pristine molybdenum (110) substrate, surface Mo atom (bonded to H and 10 Mo, and to Ta of the adsorbate; 0.1 Å above the adsorbate-free surface's top heavy atom) beside intact adsorbed Ta(NMe2)5, adsorbed at an areal density of 0.89/nm² by r2SCAN ΔSCF on r2SCAN+rVV10 geometries (remark: its lab check passed, but had no case like this; partly dissociated, with a bond stretched by over 18%; at best metastable, as a reacted form is lower) → Mo 3d5/2 BE (vs. EF, one-point calibration to experiment) 227.74 eV, Mo 3d5/2 binding energy shift relative to the substrate peak -0.16 eV, Mo 3d5/2 XPS shift due to initial-state effects, measured from the substrate's own peak -0.07 eV, core-hole screening contribution to the Mo 3d5/2 BE shift relative to the substrate signal -0.09 eV